Crystal; Symmetry; Case; Theory; Remark; Energy relative to the I41md order [meV/atom]
IrAlO4; Cmmm; -; MACE-MPA-0 (machine-learned potential); -; 31.80
WSiO4; I41md; Imm2 order; RPA@r²SCAN; doubtful: a label or description may not fit the structure that was computed; -0.018